Simulation summary

DFT (r2SCAN) run on amorphous La2Hf2O7, O vacancy, mean over sites, Fermi level at the valence band's top, against O2 molecules (remark: the same calculation in HSE06 failed its lab check; a learned potential made the glass) finished: ΔE_f (charge state +2) = 0.19 eV, ΔE_f (charge state +1) = 3.17 eV, ΔE_f (charge state 0) = 6.51 eV, ΔE_f (charge state -1) = 10.29 eV, ΔE_f (charge state -2) = 14.31 eV
hybrid DFT (HSE06) run on amorphous Ga40O60 (at.%), F_O, mean across sites, Fermi energy at the valence band edge, with molecular F2 and molecular O2 as reference states (remark: this method failed its lab check; a learned potential made the glass) finished: ΔE_f (charge state +1) = -3.33 eV, ΔE_f (charge state -1) = 4.81 eV
DFT (r2SCAN) run on amorphous Sn33.33O66.67 (at.%), C_O, site average, E_F − E_V = 0, references: C (graphite), O2 (molecule) (remark: the same calculation in HSE06 failed its lab check; a learned potential made the glass; only 2 of 6 sites gave a value) finished: ΔE_f (charge state -1) = 8.40 eV
DFT (r2SCAN) run on amorphous Ta28.57O71.43 (at.%), S_Ta, mean over sites, Fermi level at the valence band's top, against orthorhombic S8 and bcc Ta (remark: the same calculation in HSE06 failed its lab check; a learned potential made the glass) finished: ΔE_f (charge state +1) = 5.37 eV, ΔE_f (charge state 0) = 8.75 eV, ΔE_f (charge state -1) = 9.69 eV
DFT (r2SCAN) run on amorphous Si40N40O20 (at.%), Cd_Si, averaged over sites, E_F = E_VBM, μ_Cd from hcp Cd and μ_Si from elemental Si (remark: the same calculation in HSE06 failed its lab check in oxides; a learned potential made the glass) finished: ΔE_f (charge state 0) = 7.10 eV, ΔE_f (charge state -1) = 7.93 eV, ΔE_f (charge state -2) = 9.07 eV
DFT (r2SCAN) run on amorphous LaAlO3, Fe on Al's site, mean over sites, Fermi level at the valence band's top, against bcc Fe and fcc Al (remark: the same calculation in HSE06 failed its lab check; a learned potential made the glass) finished: ΔE_f (charge state +1) = 3.59 eV, ΔE_f (charge state 0) = 4.30 eV, ΔE_f (charge state -1) = 6.96 eV, ΔE_f (charge state -2) = 10.71 eV
DFT (r2SCAN) run on amorphous SiO2, Fe on Si's site, mean over sites, Fermi level at the valence band's top, against bcc Fe and Si (remark: the same calculation in HSE06 failed its lab check; a learned potential made the glass) finished: ΔE_f (charge state +1) = 5.87 eV, ΔE_f (charge state 0) = 6.19 eV, ΔE_f (charge state -1) = 8.38 eV, ΔE_f (charge state -2) = 14.72 eV
hybrid DFT (HSE06) run on amorphous Al25Si12.5O62.5 (at.%), O_i, average over sites, Fermi level at the valence band maximum, referenced to the O2 molecule (remark: this method failed its lab check; a learned potential made the glass; HSE06 spreads holes too much in silica) finished: ΔE_f (charge state +1) = 0.02 eV, ΔE_f (charge state 0) = 1.11 eV, ΔE_f (charge state -1) = 3.55 eV, ΔE_f (charge state -2) = 5.52 eV
DFT (r2SCAN) run on amorphous Si36.36N18.18O45.45 (at.%), Co_i, site-averaged, E_F at VBM, μ_Co from fcc Co (remark: the same calculation in HSE06 failed its lab check in oxides; a learned potential made the glass) finished: ΔE_f (charge state +2) = 0.51 eV, ΔE_f (charge state +1) = 0.72 eV, ΔE_f (charge state 0) = 2.82 eV
DFT (r2SCAN) run on a-InGaZnO (atomic ratio In:Ga:Zn:O = 14.3:14.3:14.3:57.1), vacancy on the Ga site (V_Ga), mean over sites, Fermi level at the valence band's top, against α-Ga (remark: the same calculation in HSE06 failed its lab check; a learned potential made the glass) finished: ΔE_f (charge state -1) = 7.74 eV, ΔE_f (charge state -2) = 8.61 eV, ΔE_f (charge state -3) = 9.38 eV
DFT (r2SCAN) run on amorphous W25O75 (at.%), Nb_W, site-averaged value, E_F = E_v, elemental references Nb and W, each in the A2 (bcc) structure (remark: the same calculation in HSE06 failed its lab check; a learned potential made the glass) finished: ΔE_f (charge state 0) = 0.27 eV, ΔE_f (charge state -1) = 0.76 eV, ΔE_f (charge state -2) = 3.45 eV, ΔE_f (charge state -3) = 6.34 eV
DFT (r2SCAN) run on amorphous In40O60 (at.%), Ru_In, average over sites, Fermi level at the valence band maximum, relative to bulk hcp Ru and bulk tetragonal In (remark: the same calculation in HSE06 failed its lab check; a learned potential made the glass) finished: ΔE_f (charge state +3) = -0.04 eV, ΔE_f (charge state +2) = -0.07 eV, ΔE_f (charge state +1) = 1.04 eV, ΔE_f (charge state 0) = 3.07 eV, ΔE_f (charge state -1) = 5.40 eV
DFT (r2SCAN) run on amorphous Nb28.57O71.43 (at.%), Cl_O, mean across sites, Fermi energy at the valence band edge, with molecular Cl2 and molecular O2 as reference states (remark: the same calculation in HSE06 failed its lab check; a learned potential made the glass) finished: ΔE_f (charge state +1) = -0.23 eV, ΔE_f (charge state 0) = 2.71 eV, ΔE_f (charge state -1) = 5.79 eV
hybrid DFT (HSE06) run on amorphous Hf18.18Si18.18N18.18O45.45 (at.%), F_N, mean across sites, Fermi energy at the valence band edge, with molecular F2 and molecular N2 as reference states (remark: this method failed its lab check in oxides; a learned potential made the glass; the carrier often lies away from the defect) finished: ΔE_f (charge state -1) = 2.89 eV
DFT (r2SCAN) run on amorphous Al40O60 (at.%), Ca_i, site-averaged, E_F at VBM, μ_Ca from fcc Ca (remark: the same calculation in HSE06 failed its lab check; a learned potential made the glass) finished: ΔE_f (charge state +2) = -6.47 eV, ΔE_f (charge state +1) = -2.58 eV, ΔE_f (charge state 0) = 1.11 eV
DFT (r2SCAN) run on amorphous Zr18.18Al18.18O63.64 (at.%), B_Al, site average, Fermi energy at the valence-band edge, reference phases α-rhombohedral B and fcc Al (remark: the same calculation in HSE06 failed its lab check; a learned potential made the glass) finished: ΔE_f (charge state +1) = 1.91 eV, ΔE_f (charge state 0) = 2.21 eV, ΔE_f (charge state -1) = 6.02 eV